Simulation summary

formula  space group  method  room-temperature resistivity [μΩ-cm]  lab value
Zn2Au4Na  I4/mmm, no. 139  PBEsol  7.3  -
ScAu2  I4/mmm  PBEsol  9.7  -
Th3Be2Si3H  P-62m  r²SCAN  64.5  -
LaAlSi  P63/mmc  PBEsol  28.9  -
Li3Ca4RhN4  Cmmm  PBEsol  11.7  -
Tc3WTaZr  P3m1, no. 156  r²SCAN  5.4  -
InY3N  Pm-3m, no. 221  r²SCAN  25.1  -
IrO2  P42/mnm  PBEsol  8.0  resistivity = 49 μΩ cm (rutile, 300 K)
In6Zn3Pt2Ba  P6/mmm, no. 191  PBEsol  23.2  -
Nb2SnSb3  Fmm2  PBEsol  45.1  -
Ag3Pd2Sr  P6/mmm, no. 191  r²SCAN  6.9  -
AlNiLiSi  F-43m, no. 216  r²SCAN  14.6  -
CaF  P4/nmm, no. 129  r²SCAN  6.2  -
Mg2Ca  Fd-3m, no. 227  r²SCAN  9.3  -
Ti2SbP  P63/mmc  r²SCAN  31.4  -
AuBaSi  P-6m2, no. 187  r²SCAN  39.2  -
LaZn2Ga2  I4/mmm  PBEsol  16.1  -
Zn2Yb  Imma, no. 74  PBEsol  22.2  -
Cd2SrGe2  I4/mmm, no. 139  PBEsol  47.5  -
Al2Ga2La  I4/mmm, no. 139  r²SCAN  20.8  -
Ga3In6Co2Ba  P6/mmm, no. 191  PBEsol  20.2  -
Pt2Mg2Li  Immm, no. 71  PBEsol  6.0  -
ThBe2H2  P-3m1  PBEsol  16.1  -
Ti3N2  Immm, no. 71  r²SCAN  26.5  -
PdLi2Na2H4  I4/mmm, no. 139  r²SCAN  32.4  -
Ca3Al2Ge2  Immm  r²SCAN  49.0  -
CaNbN2  R-3m  PBEsol  65.6  -
Li3IrPd2  P-6m2  PBEsol  5.3  -
YPt3P  P4mm  PBEsol  31.1  -
Ni2MgP2  I4/mmm, no. 139  PBEsol  15.7  -
Mg2LaP2  P-3m1, no. 164  PBEsol  34.4  -
LuTaC2  R-3m  PBEsol  20.7  -